First-principles data

Crystal & Space group & System & Method & Remark & Result & lab value \\
\hline
orthoenstatite-type MgGeO$_{3}$ & - & small electron polaron & r2SCAN meta-GGA & no self-trapped carrier was found & trapping energy 0.00 eV & - \\
Ti2ZnN & P63/mmc & (10-11) surface, ending in half a plane of N over Zn & r2SCAN meta-GGA & - & tensile surface stress averaged over directions -0.1 N/m & - \\
wurtzite CoO & P63mc & - & r²SCAN+U & - & energy above hull 0.0 meV/atom; density 5.21 g/cm³ & CoO (Fm-3m): density = 6.438 g/cm³ (298 K) \\
Nb2CoSi2 & Immm & (112) surface, ending in Si over Nb & r2SCAN meta-GGA & - & outer atoms move out from slab middle (Si) 0.08 Å & - \\
rutile NbO2 & P42/mnm & (001) surface, ending in NbO2 over NbO2 & r2SCAN meta-GGA & - & surface energy 1.4 J/m2 & - \\
ZrB12 & Fm-3m & (110) surface, ending in 5 B over 5 B and, on the other side, ending in ZrB2 over 5 B & r2SCAN meta-GGA & - & mean surface energy 2.87 J/m²; mean tensile surface stress averaged over directions 1.6 N/m & - \\
Yb$_{2}$O$_{2}$Se & P-3m1 & (0001) face, O termination above Yb & r2SCAN meta-GGA & - & tensile surface stress averaged over directions 4.3 N/m & - \\
C14 Fe$_{2}$Hf & - & (0001) face, 3 Fe termination above Hf & r2SCAN meta-GGA & - & work function 4.3 eV & - \\